DFT results

orthorhombic ordered Cd0.25Zn0.75Te (Pmm2) | sX-LDA | computed smallest direct gap: 1.701 eV
tetragonal ZrSi3C4 (P-4m2), constrained to the TiSi3C4 lattice | HSE06 hybrid DFT | computed smallest direct gap: 1.622 eV